Computed values

formula, space group, system, theory, remark, result
amorphous In-Ga-O with In:Ga = 1:2, -, metal with a share of the trapped electrons at an O vacancy (charge 0), HSE06 ΔSCF on r2SCAN geometries, not checked against measurements; a learned potential made the glass, "Ga 2p core-level shift (CLS) averaged over 9 Ga sites and referenced to the mean Ga binding energy in the defect-free film -0.35 eV; Ga 2p XPS binding-energy shift from the element's average in the defect-free film (lowest of 9 sites occupied by Ga) -0.87 eV; E_b(Ga 2p, highest of 9 Ga sites) − E_b(Ga 2p, defect-free film mean) 0.05 eV; 1σ scatter in ΔE_B(Ga 2p) over 9 sites where the atom is Ga 0.32 eV"
low-density a-InGaZnO₄ (ρ = 4.75 g/cm³), -, "Ga atom (neighbours O at 1.84, 1.85 and 1.86 Å; H at 1.59 Å; nearest metal Zn at 2.88 Å; 1.59 Å from the defect) at an O vacancy holding one H (charge -1; as H on metal; the missing O was bonded to 1 In and 2 Ga; nearest metals Ga at 1.6 Å, Ga at 1.8 Å, In at 2.3 Å, Zn at 3.2 Å and Zn at 3.2 Å)", HSE06 ΔSCF on r2SCAN geometries, "not checked against measurements; a learned potential made the glass; metals trap two of the electrons, and in HSE06 such forms are almost never as stable as charge +1; without the cell's charged background, about 0.2 eV higher per unit of positive charge", core-electron binding energy shift ΔCEBE of Ga 2p from the Ga mean in the defect-free film -0.31 eV
amorphous In-Ga-O with In:Ga = 1:5, -, "Ga atom (neighbours O at 1.80, 1.85 and 1.93 Å; H at 1.59 Å; nearest metal Ga at 2.72 Å; 1.59 Å from the defect) at an O vacancy holding one H (charge +1; as H on metal; the missing O was bonded to 3 Ga; nearest metals Ga at 1.8 Å, Ga at 2.2 Å, Ga at 2.3 Å, Ga at 2.8 Å and Ga at 3.4 Å)", LAK ΔSCF on r2SCAN geometries, "not checked against measurements; a learned potential made the glass; without the cell's charged background, about 0.2 eV higher per unit of positive charge", core-electron binding energy shift ΔCEBE of Ga 2p from the Ga mean in the defect-free film 0.24 eV
amorphous In-Ga-Zn oxide (In:Ga:Zn = 2:1:1), -, "Ga atom (with a share of the trapped electrons; neighbours O at 1.82, 1.85 and 1.89 Å; nearest metal In at 2.89 Å; 1.63 Å from the defect) at an O vacancy (charge 0; the missing O was bonded to 2 In and 1 Ga; nearest metals Ga at 1.6 Å, In at 1.7 Å, In at 2.2 Å, Zn at 3.8 Å and In at 3.9 Å)", HSE06 ΔSCF on r2SCAN geometries, not checked against measurements; a learned potential made the glass, core-electron binding energy shift ΔCEBE of Ga 2p from the Ga mean in the defect-free film 0.00 eV
ZB GaAs, -, "silicon–vacancy defect pair (Si_As–V_As), charge +2, atom: Ga with 1 Si at 2.33 Å and 2 As at 2.41 Å, 2.3 Å from the defect", HSE06 ΔSCF on r2SCAN geometries, "such values missed their lab check, which had only other elements; one k-point can split like atoms by about 0.3 eV", Ga 2p BE shift vs. pristine crystal 0.55 eV
epitaxial Al₀.₂₅Ga₀.₇₅N on GaN(0001) with no misfit strain relaxation, -, Ga atom (bonded to 1 H at 1.83 Å and 4 N at 1.98 to 2.03 Å; bonded to the added H; 6.1 Å into the Al0.25Ga0.75N from the interface at the N face (000-1) of GaN) at interstitial H (charge -1; 5.4 Å into the Al0.25Ga0.75N from the interface at the N face (000-1) of GaN) in a stack, r2SCAN ΔSCF on HSE06 geometries, atoms' shifts narrowly missed their lab check; one small model of the interface; the alloy is an ordered stand-in; includes this model's interface dipole, Ga 2p binding energy minus its average over interior sites of the GaN without the defect -0.62 eV
slab of GaN with Si₃N₄-covered polar faces, -, Ga atom (bonded to 3 N at 1.87 to 1.89 Å; 2.7 Å from the defect's centre; 1.1 Å into the GaN from the interface at the Ga face (0001) of GaN) at an N vacancy (charge +1; 1.5 Å into the amorphous Si3N4 from the interface at the Ga face (0001) of GaN) in a stack, r2SCAN ΔSCF on HSE06 geometries, atoms' shifts narrowly missed their lab check; one small model of the interface; a bond of the stack has broken, Ga 2p core-level shift (CLS) referenced to the same atom in the defect-free cell 0.74 eV
a-SiO₂/a-InGaZnO₄ stack, -, Ga atom (bonded to 4 O at 1.83 to 1.90 Å; 2.4 Å from the defect's centre; 6.0 Å into the amorphous InGaZnO4 from the interface) at an O vacancy with added H (charge +3; 6.3 Å into the amorphous InGaZnO4 from the interface) in a stack, r2SCAN ΔSCF on HSE06 geometries, atoms' shifts narrowly missed their lab check; one small model of the interface; includes a wider rearrangement of the stack; atoms move off their sites; the passivant doesn't stay bonded at the defect, Ga 2p core-level shift (CLS) referenced to the same atom in the defect-free cell 0.91 eV
amorphous In-Ga-Zn oxide (In:Ga:Zn = 1:3:2), -, "Ga atom (neighbours O at 1.89, 1.98, 2.06 and 2.18 Å; H at 1.65 Å; nearest metal Zn at 2.81 Å; 1.65 Å from the defect) at interstitial H (charge -1; as H on metal; nearest metals Ga at 1.6 Å, Zn at 2.0 Å, Ga at 2.6 Å, Ga at 2.9 Å and Ga at 3.0 Å)", LAK ΔSCF on r2SCAN geometries, "not checked against measurements; a learned potential made the glass; usually not the lowest form at this charge; without the cell's charged background, about 0.2 eV higher per unit of positive charge", core-electron binding energy shift ΔCEBE of Ga 2p from the Ga mean in the defect-free film -0.08 eV
amorphous In-Ga oxide (In:Ga = 3:1), -, "Ga atom (neighbours O at 1.81, 1.85 and 1.86 Å; H at 1.64 Å; nearest metal In at 3.07 Å; 1.63 Å from the defect) at an O vacancy holding one H (charge -1; as H on metal; the missing O was bonded to 3 In and 1 Ga; nearest metals Ga at 1.6 Å, In at 2.3 Å, In at 2.6 Å, In at 3.0 Å and In at 3.6 Å)", LAK ΔSCF on r2SCAN geometries, "not checked against measurements; a learned potential made the glass; it may ionize in a larger cell; metals trap two of the electrons, and in HSE06 such forms are almost never as stable as charge +1; without the cell's charged background, about 0.2 eV higher per unit of positive charge", core-electron binding energy shift ΔCEBE of Ga 2p from the Ga mean in the defect-free film 0.07 eV
beta-Ga2O3, C2/m, "interstitial Ga, charge +1, atom: Ga with 4 O at 1.95 to 2.04 Å and 1 Ga at 2.26 Å, part of the defect", r2SCAN ΔSCF, "such values missed their lab check, which had only other elements", Ga 2p core-level binding energy shift relative to the average over Ga sites in the perfect crystal -0.31 eV; initial-state contribution to the Ga 2p core-level shift relative to the average over Ga sites in the perfect crystal 0.36 eV; final-state term of the Ga 2p CLS (referenced to the mean of all Ga sites in the defect-free bulk) -0.67 eV
amorphous In-Ga-Zn oxide (In:Ga:Zn = 1:1:4), -, "Ga atom (neighbours O at 1.80, 1.85, 1.85 and 1.85 Å; nearest metal Zn at 2.90 Å), defect-free, quenched sample 1", LAK ΔSCF on r2SCAN geometries, not checked against measurements; a learned potential made the glass, core-electron binding energy shift ΔCEBE of Ga 2p from the Ga mean in the defect-free film -0.10 eV
amorphous Ga-Zn-O with Ga:Zn = 1:5, -, metal with a share of the trapped electrons at an O vacancy (charge 0), HSE06 ΔSCF on r2SCAN geometries, not checked against measurements; a learned potential made the glass, "Ga 2p core-level shift (CLS) averaged over 4 Ga sites and referenced to the mean Ga binding energy in the defect-free film -0.24 eV; Ga 2p XPS binding-energy shift from the element's average in the defect-free film (lowest of 4 sites occupied by Ga) -0.90 eV; E_b(Ga 2p, highest of 4 Ga sites) − E_b(Ga 2p, defect-free film mean) 0.08 eV; 1σ scatter in ΔE_B(Ga 2p) over 4 sites where the atom is Ga 0.46 eV; Zn 2p core-level shift (CLS) averaged over 10 Zn sites and referenced to the mean Zn binding energy in the defect-free film 0.25 eV; Zn 2p XPS binding-energy shift from the element's average in the defect-free film (lowest of 10 sites occupied by Zn) -0.57 eV"
α-GaN, -, "arsenic–oxygen defect pair (As_N–O_N), charge +1, atom: Ga with 2 N at 1.91 Å, 1 O at 2.02 Å and 1 As at 2.25 Å, 2.0 Å from the defect", PBEsol ΔSCF on r2SCAN geometries, "such values missed their lab check, which had only other elements", Ga 2p BE shift vs. pristine crystal 0.71 eV
amorphous In-Ga-O with In:Ga = 2:1, -, "Ga atom (neighbours O at 1.82, 1.83, 1.86 and 1.90 Å; nearest metal Ga at 3.12 Å), defect-free, quenched sample 1", HSE06 ΔSCF on r2SCAN geometries, not checked against measurements; a learned potential made the glass, core-electron binding energy shift ΔCEBE of Ga 2p from the Ga mean in the defect-free film 0.25 eV
amorphous Ga-Zn oxide (Ga:Zn = 2:1), -, "Ga atom (neighbours O at 1.82, 1.87, 1.88 and 2.26 Å; H at 1.79 Å; nearest metal Zn at 2.90 Å; 1.76 Å from the defect) at an O vacancy holding one H (charge +1; as H on metal; the missing O was bonded to 3 Ga; nearest metals Ga at 1.8 Å, Ga at 2.0 Å, Ga at 2.3 Å, Zn at 3.2 Å and Ga at 3.3 Å)", HSE06 ΔSCF on r2SCAN geometries, "not checked against measurements; a learned potential made the glass; without the cell's charged background, about 0.2 eV higher per unit of positive charge", core-electron binding energy shift ΔCEBE of Ga 2p from the Ga mean in the defect-free film 0.11 eV